Calculated properties

[r2SCAN+rVV10] a single Rh adatom at a close-packed step of Ta(110) (remark: this method missed its lab check on barriers; the slab's magnetism may be an artefact): diffusion barrier for hopping along the lower step edge = 0.556 eV